[r2SCAN] B6NP5 [Pmm2]: ΔH_f = -0.42 eV/atom
[SevenNet-0 (machine-learned potential)] V4Fe4Zn3Cu [I4mm]: ΔH_f = -0.12 eV/atom
[PBEsol] Hf6C2B [P-31c]: ΔH_f = -0.56 eV/atom
[r2SCAN] Ba6NiAu [P-31c]: ΔH_f = -0.19 eV/atom
[PBEsol] Fe6PtPd [Cm]: ΔH_f = 0.04 eV/atom
[revTPSS] Mn2AgSnSe4 [I-42m] (remark: doubtful: it includes the strain energy of another functional's geometry): ΔH_f = -0.28 eV/atom
[PET-OMat-S (machine-learned potential)] NiCo4Ga3 [P4/mmm]: ΔH_f = -0.15 eV/atom
[HSE06] LaScNb2Si2 [Ima2]: ΔH_f = -0.65 eV/atom
[RPA@r²SCAN] Mo4NbN4 [I4/m]: ΔH_f = -0.42 eV/atom
[PBEsol] CoPd4Al5 [P4/mmm]: ΔH_f = -0.82 eV/atom
[PBEsol] RbScS2 [P63/mmc]: ΔH_f = -1.79 eV/atom
[MACE-MPA-0 (machine-learned potential)] Mo5Ni [C2/m]: ΔH_f = 0.23 eV/atom